Computed values

compound; symmetry; system; functional; remark; result
Ir4Fe2Cr3; Immm; -; r2SCAN; "not the ground state; doubtful"; "lattice parameter a 3.772 angstrom; lattice parameter b 8.001 angstrom; lattice parameter c 8.007 angstrom; mean bond length at the Cr site for 12-fold coordination 2.671 angstrom"
Al6MoNb; C2/m; -; r2SCAN; -; "lattice parameter a 9.229 angstrom; lattice parameter b 3.886 angstrom; lattice parameter c 7.499 angstrom"
MnSe; I-4m2; -; PBEsol; -; "lattice parameter a 4.070 angstrom; lattice parameter c 5.549 angstrom"
Sn3In5; P4/mmm; lead incorporated on the tin sublattice (Pb(Sn)) (site 1 of 2), 8.33% Pb substitution; r2SCAN; -; "lattice parameter a 3.501 angstrom; lattice parameter c 17.58 angstrom; relative change in volume per atom 0.939 %"